{"formula": "luzonite-type In0.25Ga0.75N", "xc": "PW91", "remark": "doubtful: it includes the strain energy of another functional's geometry", "energy of mixing from GaN and InN in the F-43m structure [meV/atom]": 42.54}